Calculations on HfTeS (P3m1) with optB86b-vdW yield a ρ_calc of 7.20 g/cm3, a decomposition energy (negative if stable) of 14 meV/atom and a DOS(EF) of 0.22 per eV per atom.